We ran DFT-r2SCAN on SrAu4In6 [I-42m] and found that its average volume of strontium atoms by Bader partitioning is 20.0 Å^3, its average volume of gold atoms by Bader partitioning is 28.3 Å^3 and its average volume of indium atoms by Bader partitioning is 24.2 Å^3.